trigonal Al₂PSb (#156), +1.5% uniaxial strain along [11-20] | r²SCAN | mean transverse strain -0.351 %
tetragonal BaMgTiSe₄ (#125) | GGA-PBEsol (remark: without LO-TO splitting) | highest zone-center phonon 374 cm-1